Relaxed structures from a DFT study of (CH3)2NNH2 adsorbed on Ir(111) precovered with 7.8 NH per nm²

They can include metastable forms and reference structures, such as a clean host or a free molecule. Learned potentials proposed many of the starting structures, and made any amorphous part.

A slab (C2H16Ir96N10), relaxed in rev-vdW-DF2 with the first 64 atoms held:
124
Lattice="10.9144 0 0 -5.4572 9.4522 0 0 0 30" pbc="T T F"
Ir 1.364 0.788 6
Ir 4.093 0.788 6
Ir 6.822 0.788 6
Ir 9.55 0.788 6
Ir 0 3.151 6
Ir 2.729 3.151 6
Ir 5.457 3.151 6
Ir 8.186 3.151 6
Ir -1.364 5.514 6
Ir 1.364 5.514 6
Ir 4.093 5.514 6
Ir 6.822 5.514 6
Ir -2.729 7.877 6
Ir 0 7.877 6
Ir 2.729 7.877 6
Ir 5.457 7.877 6
Ir 0 0 8.228
Ir 2.729 0 8.228
Ir 5.457 0 8.228
Ir 8.186 0 8.228
Ir -1.364 2.363 8.228
Ir 1.364 2.363 8.228
Ir 4.093 2.363 8.228
Ir 6.822 2.363 8.228
Ir -2.729 4.726 8.228
Ir 0 4.726 8.228
Ir 2.729 4.726 8.228
Ir 5.457 4.726 8.228
Ir -4.093 7.089 8.228
Ir -1.364 7.089 8.228
Ir 1.364 7.089 8.228
Ir 4.093 7.089 8.228
Ir 0 1.575 10.456
Ir 2.729 1.575 10.456
Ir 5.457 1.575 10.456
Ir 8.186 1.575 10.456
Ir -1.364 3.938 10.456
Ir 1.364 3.938 10.456
Ir 4.093 3.938 10.456
Ir 6.822 3.938 10.456
Ir -2.729 6.301 10.456
Ir 0 6.301 10.456
Ir 2.729 6.301 10.456
Ir 5.457 6.301 10.456
Ir -4.093 8.665 10.456
Ir -1.364 8.665 10.456
Ir 1.364 8.665 10.456
Ir 4.093 8.665 10.456
Ir 1.364 0.788 12.684
Ir 4.093 0.788 12.684
Ir 6.822 0.788 12.684
Ir 9.55 0.788 12.684
Ir 0 3.151 12.684
Ir 2.729 3.151 12.684
Ir 5.457 3.151 12.684
Ir 8.186 3.151 12.684
Ir -1.364 5.514 12.684
Ir 1.364 5.514 12.684
Ir 4.093 5.514 12.684
Ir 6.822 5.514 12.684
Ir -2.729 7.877 12.684
Ir 0 7.877 12.684
Ir 2.729 7.877 12.684
Ir 5.457 7.877 12.684
Ir -0.005 0.007 14.9
Ir 5.452 0.008 14.901
Ir 1.368 2.382 14.91
Ir 4.093 2.351 14.906
Ir 6.826 2.383 14.912
Ir 9.546 2.351 14.908
Ir -0.005 4.737 14.892
Ir 2.729 4.72 14.941
Ir 5.453 4.737 14.895
Ir 8.184 4.721 14.943
Ir -4.085 7.076 14.92
Ir -1.361 7.075 14.891
Ir 1.372 7.076 14.922
Ir 4.096 7.075 14.893
Ir -2.718 9.448 14.877
Ir 2.74 9.449 14.878
Ir -1.375 3.868 17.114
Ir 4.08 3.871 17.113
Ir -4.074 8.7 17.07
Ir -1.361 8.652 17.099
Ir 1.384 8.698 17.064
Ir 4.095 8.654 17.098
Ir 2.728 1.555 17.152
Ir 8.19 1.556 17.155
Ir -2.675 6.311 17.197
Ir -0.001 6.329 17.224
Ir 2.782 6.308 17.203
Ir 5.456 6.332 17.223
Ir -0.063 1.499 17.281
Ir 5.394 1.498 17.282
Ir 1.397 3.918 17.262
Ir 6.862 3.917 17.274
N 1.412 0.712 18.439
N 6.876 0.71 18.444
N -0.055 3.138 18.444
N 5.402 3.138 18.446
N 1.401 5.546 18.45
N 6.862 5.554 18.449
N -1.358 7.176 18.474
N 4.1 7.179 18.474
H 6.886 0.696 19.469
H 1.469 0.78 19.475
H -0.003 3.148 19.47
H 5.411 3.139 19.471
H 1.403 5.545 19.477
H 6.881 5.587 19.474
H -1.375 7.15 19.501
H 4.086 7.168 19.5
H 2.535 2.961 19.668
H 4.011 0.985 20.008
N 2.325 2.939 20.682
C 3.634 0.952 21.042
N 2.308 1.565 21.092
H 3.11 3.425 21.155
H -1.893 9.351 21.356
H 4.348 1.477 21.719
C 1.709 1.479 22.415
H 0.709 1.93 22.386
H 1.627 0.424 22.709
H 2.314 2.01 23.183

A slab (C2H16Ir96N10), relaxed in rev-vdW-DF2 with the first 64 atoms held:
124
Lattice="10.9144 0 0 -5.4572 9.4522 0 0 0 30" pbc="T T F"
Ir 1.364 0.788 6
Ir 4.093 0.788 6
Ir 6.822 0.788 6
Ir 9.55 0.788 6
Ir 0 3.151 6
Ir 2.729 3.151 6
Ir 5.457 3.151 6
Ir 8.186 3.151 6
Ir -1.364 5.514 6
Ir 1.364 5.514 6
Ir 4.093 5.514 6
Ir 6.822 5.514 6
Ir -2.729 7.877 6
Ir 0 7.877 6
Ir 2.729 7.877 6
Ir 5.457 7.877 6
Ir 0 0 8.228
Ir 2.729 0 8.228
Ir 5.457 0 8.228
Ir 8.186 0 8.228
Ir -1.364 2.363 8.228
Ir 1.364 2.363 8.228
Ir 4.093 2.363 8.228
Ir 6.822 2.363 8.228
Ir -2.729 4.726 8.228
Ir 0 4.726 8.228
Ir 2.729 4.726 8.228
Ir 5.457 4.726 8.228
Ir -4.093 7.089 8.228
Ir -1.364 7.089 8.228
Ir 1.364 7.089 8.228
Ir 4.093 7.089 8.228
Ir 0 1.575 10.456
Ir 2.729 1.575 10.456
Ir 5.457 1.575 10.456
Ir 8.186 1.575 10.456
Ir -1.364 3.938 10.456
Ir 1.364 3.938 10.456
Ir 4.093 3.938 10.456
Ir 6.822 3.938 10.456
Ir -2.729 6.301 10.456
Ir 0 6.301 10.456
Ir 2.729 6.301 10.456
Ir 5.457 6.301 10.456
Ir -4.093 8.665 10.456
Ir -1.364 8.665 10.456
Ir 1.364 8.665 10.456
Ir 4.093 8.665 10.456
Ir 1.364 0.788 12.684
Ir 4.093 0.788 12.684
Ir 6.822 0.788 12.684
Ir 9.55 0.788 12.684
Ir 0 3.151 12.684
Ir 2.729 3.151 12.684
Ir 5.457 3.151 12.684
Ir 8.186 3.151 12.684
Ir -1.364 5.514 12.684
Ir 1.364 5.514 12.684
Ir 4.093 5.514 12.684
Ir 6.822 5.514 12.684
Ir -2.729 7.877 12.684
Ir 0 7.877 12.684
Ir 2.729 7.877 12.684
Ir 5.457 7.877 12.684
Ir 5.453 0.006 14.897
Ir 10.909 0.007 14.899
Ir 9.547 2.348 14.912
Ir 1.368 2.383 14.914
Ir 4.09 2.35 14.909
Ir 6.826 2.38 14.909
Ir -0.004 4.737 14.894
Ir 2.727 4.721 14.942
Ir 5.452 4.736 14.891
Ir 8.188 4.719 14.941
Ir -4.086 7.076 14.922
Ir -1.36 7.075 14.892
Ir 1.372 7.076 14.923
Ir 4.096 7.076 14.892
Ir -2.718 9.449 14.876
Ir 2.74 9.448 14.877
Ir -1.374 3.873 17.116
Ir 4.081 3.871 17.114
Ir -4.073 8.699 17.061
Ir -1.362 8.657 17.093
Ir 1.382 8.7 17.064
Ir 4.096 8.652 17.099
Ir 2.733 1.556 17.154
Ir 8.19 1.558 17.161
Ir -2.681 6.307 17.205
Ir -0.005 6.333 17.23
Ir 2.783 6.31 17.197
Ir 5.458 6.329 17.231
Ir -0.061 1.497 17.281
Ir 5.398 1.503 17.274
Ir 1.407 3.921 17.272
Ir 6.856 3.926 17.258
N 1.419 0.709 18.443
N 6.869 0.711 18.445
N -0.05 3.134 18.445
N 5.401 3.139 18.439
N 6.857 5.545 18.454
N 1.407 5.556 18.452
N -1.364 7.193 18.47
N 4.098 7.176 18.475
H 1.422 0.691 19.467
H 6.841 0.72 19.468
H -0.033 3.118 19.47
H 5.456 3.122 19.464
H 6.908 5.475 19.487
H 1.436 5.586 19.478
H -1.381 7.202 19.495
H 4.081 7.154 19.501
H 7.889 3.086 19.662
H -1.417 4.902 20.131
N 7.651 3.08 20.67
H 8.38 2.514 21.145
N 7.722 4.434 21.138
C -1.82 4.933 21.154
H -1.807 5.973 21.517
H -1.171 4.323 21.825
H 6.068 4.142 22.38
C 7.099 4.508 22.451
H 7.094 5.552 22.794
H 7.64 3.894 23.205

A slab (C2H16Ir96N10), relaxed in rev-vdW-DF2 with the first 64 atoms held:
124
Lattice="10.9144 0 0 -5.4572 9.4522 0 0 0 30" pbc="T T F"
Ir 1.364 0.788 6
Ir 4.093 0.788 6
Ir 6.822 0.788 6
Ir 9.55 0.788 6
Ir 0 3.151 6
Ir 2.729 3.151 6
Ir 5.457 3.151 6
Ir 8.186 3.151 6
Ir -1.364 5.514 6
Ir 1.364 5.514 6
Ir 4.093 5.514 6
Ir 6.822 5.514 6
Ir -2.729 7.877 6
Ir 0 7.877 6
Ir 2.729 7.877 6
Ir 5.457 7.877 6
Ir 0 0 8.228
Ir 2.729 0 8.228
Ir 5.457 0 8.228
Ir 8.186 0 8.228
Ir -1.364 2.363 8.228
Ir 1.364 2.363 8.228
Ir 4.093 2.363 8.228
Ir 6.822 2.363 8.228
Ir -2.729 4.726 8.228
Ir 0 4.726 8.228
Ir 2.729 4.726 8.228
Ir 5.457 4.726 8.228
Ir -4.093 7.089 8.228
Ir -1.364 7.089 8.228
Ir 1.364 7.089 8.228
Ir 4.093 7.089 8.228
Ir 0 1.575 10.456
Ir 2.729 1.575 10.456
Ir 5.457 1.575 10.456
Ir 8.186 1.575 10.456
Ir -1.364 3.938 10.456
Ir 1.364 3.938 10.456
Ir 4.093 3.938 10.456
Ir 6.822 3.938 10.456
Ir -2.729 6.301 10.456
Ir 0 6.301 10.456
Ir 2.729 6.301 10.456
Ir 5.457 6.301 10.456
Ir -4.093 8.665 10.456
Ir -1.364 8.665 10.456
Ir 1.364 8.665 10.456
Ir 4.093 8.665 10.456
Ir 1.364 0.788 12.684
Ir 4.093 0.788 12.684
Ir 6.822 0.788 12.684
Ir 9.55 0.788 12.684
Ir 0 3.151 12.684
Ir 2.729 3.151 12.684
Ir 5.457 3.151 12.684
Ir 8.186 3.151 12.684
Ir -1.364 5.514 12.684
Ir 1.364 5.514 12.684
Ir 4.093 5.514 12.684
Ir 6.822 5.514 12.684
Ir -2.729 7.877 12.684
Ir 0 7.877 12.684
Ir 2.729 7.877 12.684
Ir 5.457 7.877 12.684
Ir -0.004 0.008 14.899
Ir 5.453 0.005 14.895
Ir 1.369 2.384 14.914
Ir 4.091 2.35 14.905
Ir 6.826 2.382 14.913
Ir 9.549 2.35 14.91
Ir -0.006 4.737 14.894
Ir 2.724 4.721 14.944
Ir 5.452 4.737 14.895
Ir 8.183 4.72 14.944
Ir -4.085 7.075 14.921
Ir -1.361 7.075 14.891
Ir 1.372 7.075 14.922
Ir 4.096 7.074 14.893
Ir -2.717 9.448 14.875
Ir 2.74 9.45 14.877
Ir 2.733 1.554 17.149
Ir -1.374 3.87 17.109
Ir 4.09 3.866 17.11
Ir -4.071 8.699 17.063
Ir -1.36 8.654 17.095
Ir 1.383 8.7 17.062
Ir 4.097 8.656 17.093
Ir 8.192 1.556 17.158
Ir -2.675 6.308 17.197
Ir -0.003 6.331 17.22
Ir 2.787 6.311 17.205
Ir 5.458 6.332 17.228
Ir -0.06 1.498 17.287
Ir 5.398 1.5 17.27
Ir 1.407 3.917 17.287
Ir 6.861 3.912 17.287
N 1.425 0.708 18.443
N 6.871 0.711 18.441
N 5.398 3.125 18.445
N -0.065 3.137 18.45
N 1.4 5.561 18.453
N 6.864 5.554 18.453
N -1.358 7.179 18.47
N 4.104 7.195 18.473
H 1.477 0.706 19.467
H 6.858 0.711 19.465
H -0.101 3.134 19.475
H 5.299 3.088 19.478
H 1.4 5.606 19.478
H 6.883 5.588 19.479
H -1.375 7.169 19.497
H 4.092 7.214 19.499
H 2.86 2.775 19.666
H 3.874 5.038 20.088
N 2.915 2.653 20.692
H 2.121 3.182 21.099
N 4.143 3.248 21.131
C 4.075 4.706 21.117
H 5.037 5.131 21.449
H 3.274 5.086 21.793
H 4.533 1.63 22.389
C 4.48 2.723 22.447
H 5.455 3.123 22.76
H 3.724 3.001 23.214

A slab (C2H16Ir96N10), relaxed in rev-vdW-DF2 with the first 64 atoms held:
124
Lattice="10.9144 0 0 -5.4572 9.4522 0 0 0 30" pbc="T T F"
Ir 1.364 0.788 6
Ir 4.093 0.788 6
Ir 6.822 0.788 6
Ir 9.55 0.788 6
Ir 0 3.151 6
Ir 2.729 3.151 6
Ir 5.457 3.151 6
Ir 8.186 3.151 6
Ir -1.364 5.514 6
Ir 1.364 5.514 6
Ir 4.093 5.514 6
Ir 6.822 5.514 6
Ir -2.729 7.877 6
Ir 0 7.877 6
Ir 2.729 7.877 6
Ir 5.457 7.877 6
Ir 0 0 8.228
Ir 2.729 0 8.228
Ir 5.457 0 8.228
Ir 8.186 0 8.228
Ir -1.364 2.363 8.228
Ir 1.364 2.363 8.228
Ir 4.093 2.363 8.228
Ir 6.822 2.363 8.228
Ir -2.729 4.726 8.228
Ir 0 4.726 8.228
Ir 2.729 4.726 8.228
Ir 5.457 4.726 8.228
Ir -4.093 7.089 8.228
Ir -1.364 7.089 8.228
Ir 1.364 7.089 8.228
Ir 4.093 7.089 8.228
Ir 0 1.575 10.456
Ir 2.729 1.575 10.456
Ir 5.457 1.575 10.456
Ir 8.186 1.575 10.456
Ir -1.364 3.938 10.456
Ir 1.364 3.938 10.456
Ir 4.093 3.938 10.456
Ir 6.822 3.938 10.456
Ir -2.729 6.301 10.456
Ir 0 6.301 10.456
Ir 2.729 6.301 10.456
Ir 5.457 6.301 10.456
Ir -4.093 8.665 10.456
Ir -1.364 8.665 10.456
Ir 1.364 8.665 10.456
Ir 4.093 8.665 10.456
Ir 1.364 0.788 12.684
Ir 4.093 0.788 12.684
Ir 6.822 0.788 12.684
Ir 9.55 0.788 12.684
Ir 0 3.151 12.684
Ir 2.729 3.151 12.684
Ir 5.457 3.151 12.684
Ir 8.186 3.151 12.684
Ir -1.364 5.514 12.684
Ir 1.364 5.514 12.684
Ir 4.093 5.514 12.684
Ir 6.822 5.514 12.684
Ir -2.729 7.877 12.684
Ir 0 7.877 12.684
Ir 2.729 7.877 12.684
Ir 5.457 7.877 12.684
Ir 5.464 0.003 14.934
Ir 8.191 0.013 14.933
Ir 10.906 0.008 14.89
Ir 4.09 2.343 14.927
Ir 9.555 2.349 14.918
Ir 1.381 2.358 14.892
Ir 6.815 2.357 14.898
Ir -0.007 4.742 14.918
Ir 2.736 4.713 14.9
Ir 5.474 4.723 14.914
Ir 8.186 4.718 14.928
Ir -4.091 7.091 14.922
Ir -1.355 7.097 14.88
Ir 1.356 7.102 14.869
Ir 4.084 7.08 14.889
Ir -2.712 9.447 14.867
Ir 1.448 3.938 17.114
Ir 4.048 3.985 17.125
Ir 2.75 6.244 17.058
Ir -2.757 6.303 17.089
Ir 5.458 6.331 17.121
Ir -4.106 8.614 17.08
Ir 4.127 8.621 17.11
Ir -0.027 1.527 17.235
Ir 2.714 1.572 17.235
Ir 8.254 1.559 17.243
Ir -1.321 3.979 17.171
Ir 6.817 4.029 17.239
Ir 0.004 6.27 17.231
Ir -1.379 8.59 17.2
Ir 1.415 8.57 17.194
Ir 5.473 1.57 17.328
N 1.328 0.665 18.44
N 6.92 0.678 18.449
N 0.093 3.208 18.395
N 8.229 3.215 18.424
N 5.382 3.285 18.44
N 4.054 0.706 18.451
N -1.458 6.997 18.462
N 1.472 6.981 18.451
N 4.351 8.206 19.23
H 0.053 3.218 19.42
H 4.035 0.705 19.48
H 6.892 0.692 19.479
H 1.413 0.773 19.461
H 5.404 3.249 19.467
H 8.257 3.219 19.452
N 5.079 6.934 19.487
H -1.421 7.009 19.49
H 1.377 6.974 19.478
H -3.979 7.9 19.634
H 4.874 8.988 19.65
H 3.341 5.761 19.662
H 3.423 8.149 19.67
C 6.32 7.205 20.225
C 4.225 6.024 20.261
H 6.869 6.257 20.3
H 4.798 5.106 20.44
H 3.948 6.475 21.237
H 6.103 7.604 21.237
